* ordered Al0.75Ga0.25P0.5Sb0.5 [C2, No. 5]: DFT (r2SCAN) ΔH_f -0.4 eV atom⁻¹
* TiCuB [Cmcm, No. 63], -2.25% biaxial strain in (001), no Poisson relaxation: N12 density of states within about 0.2 eV of the Fermi energy 0.353 states/eV per atom, strain energy 16.43 meV atom⁻¹, average in-plane stress (tensile positive) -11.11 GPa